Simulation summary

Task: estimate the HSE06 result for a (010) slab of Sr<sub>2</sub>ZnGa<sub>2</sub> in C2/m, No. 12 (thickness t = 9.4 Å).
Answer: E<sub>vac</sub> − E<sub>F</sub> 3.08 eV